First-principles data

crystal & space group & method & static ε$_r$ \\
\hline
monoclinic LuScY$_2$O$_6$ & Cm & r²SCAN & 27.9 \\